formula, symmetry, system, functional, remark, result
a-InZnO (In:Zn = 1:2), -, "O atom (bonded to 1 In and 2 Zn; to 1 In and 3 Zn without the defect; 3.88 Å from the defect) at interstitial H (charge +1; as a hydroxyl; nearest metals Zn at 2.4 Å, Zn at 2.5 Å, Zn at 2.5 Å, In at 2.6 Å and Zn at 2.6 Å)", r2SCAN, such values missed their lab check; a learned potential made the glass, quadrupole coupling C_Q of ¹⁷O 3.80 MHz; field-gradient asymmetry η 0.59
a-GaZnO (Ga:Zn = 5:1), -, "O atom (of a hydroxyl; neighbours Ga at 1.97 Å (which has 4 O), Ga at 2.22 Å (5 O), Zn at 2.22 Å (5 O); H at 0.972 Å; 0.97 Å from the defect) at interstitial H (charge -1; as a hydroxyl; nearest metals Ga at 2.2 Å, Zn at 2.5 Å, Ga at 2.5 Å, Ga at 2.7 Å and Ga at 3.1 Å)", HSE06 on r2SCAN geometries, "such values missed their lab check; a learned potential made the glass; metals trap two of the electrons; includes a lasting rearrangement of the glass; the sign means little, as η is near 1", quadrupole coupling C_Q of ¹⁷O 4.94 MHz; field-gradient asymmetry η 0.99
a-GaZnO (Ga:Zn = 1:1), -, O atom (of those within 4 Å) whose 1s level changes most at an O vacancy (charge +2), LAK with a full core hole on r2SCAN geometries, such values missed their lab check; a learned potential made the glass; most sites include a lasting rearrangement of the glass, "shift of the onset of the O K-edge absorption (relative to the same atom without the defect, mean over 36 sites) -0.04 eV; shift of the onset of the O K-edge absorption (relative to the same atom without the defect, lowest of 36 sites) -1.04 eV; shift of the onset of the O K-edge absorption (relative to the same atom without the defect, highest of 36 sites) 1.13 eV; scatter (1σ) of the shift of the onset of the O K-edge absorption (over 36 sites) 0.52 eV; shift of the onset of the O K-edge absorption (relative to the same atom without the defect, mean over the 12 sites where it's bonded to 2 Ga and 1 Zn) -0.09 eV; shift of the onset of the O K-edge absorption (relative to the same atom without the defect, mean over the 3 sites where it's bonded to 2 Ga and 2 Zn) 0.26 eV"
ordered Hf0.5Zr0.5O2, "Pc, No. 7", "Si–O defect pair (Si_Hf–O_i), polar o-phase, alternating Hf/Zr (001) layers, q = +2, 4-coordinate O site, defect point group C1", RPBE at r2SCAN's lattice, -, mean distance from Si to 3 O neighbours (for the defect's Si) 1.656 Å; bond length O-O (the shortest at the defect) 1.471 Å; bond length O-O (the 2nd shortest at the defect) 1.482 Å
diffusion of the O interstitial or interstitialcy in bulk WC-type TaN, -, -, r2SCAN, not checked against measurements, migration barrier 4.25 eV
rhombohedral perovskite lanthanum aluminum oxide, -, "Si–H defect pair (Si_Al–H_i), charge 0, C1 symmetry, local vibrational mode: the 2nd highest of 3", r2SCAN, may depend on the cell's size and k-points, isotope shift of the harmonic wavenumber (D in place of the defect's H) -376.3 cm-1; harmonic H/D wavenumber ratio (D in place of the defect's H) 1.379; isotope shift of the harmonic wavenumber (¹⁸O in place of ¹⁶O at an O 1.99 Å from the defect's H) -2.5 cm-1
F on As's site in free-standing monolayer arsenene (buckled honeycomb), -, -, dielectric-dependent range-separated hybrid r2SCAN, -, most stable charge with Fermi level in mid gap 0.00 e; highest stable charge 1 e; lowest stable charge -1 e
5-atom Sb cluster on TiN(111) terminated by a complete F layer at the positions of the next N layer, -, "most stable configuration found, no reaction with the surface", r2SCAN+rVV10, this method missed its lab check; rests on an intact structure that is metastable against reacting with the surface; an idealized termination, binding energy per atom against isolated adatoms (positive if bound) 2.08 eV; energy to detach one atom as an isolated adatom 1.47 eV
layered hexagonal (held flat) Al0.75Sc0.25N with Mg on 2.08% of the cation sites and Zr on 2.08% of the cation sites, -, "stress-free, one quasi-random Al34Sc12ZrMgN48 cell", LDA, not checked against measurements, energy relative to the wurtzite phase 58.6 meV per formula unit
ordered Ga0.25Al0.75P, "P-43m, No. 215", "Sr on the Ga site, ordered alloy", DD-RSH-CAM, this method missed its lab check, transition level above valence band (+1/0) 0.25 eV; transition level below conduction band (+1/0) 2.21 eV; transition level above valence band (0/-1) 0.79 eV; transition level below conduction band (0/-1) 1.67 eV
dissociation of SiH2Cl2* into SiH2Cl* and Cl* on the Si-terminated C54 TiSi2(111) surface precovered with 15.4 F atoms/nm², -, surface cell area 1.36 nm², rev-vdW-DF2, this method missed its lab check on clean surfaces' barriers; the layer has a lower arrangement that the search missed; the surface itself rearranges; counts from the reactant's rearranged layer; may include a further rebuilding of the surface, energy of the transition state relative to the gas-phase reactant 1.24 eV
a-GaZnO (Ga:Zn = 2:1), -, "O atom (bonded to 2 Ga and 2 Zn; 2.72 Å from the defect) at an O vacancy (charge 0; the missing O was bonded to 2 Ga and 1 Zn; nearest metals Ga at 1.5 Å, Ga at 1.5 Å, Zn at 2.3 Å, Ga at 2.9 Å and Ga at 3.3 Å)", r2SCAN, such values missed their lab check; a learned potential made the glass, quadrupole coupling C_Q of ¹⁷O 3.63 MHz; field-gradient asymmetry η 0.68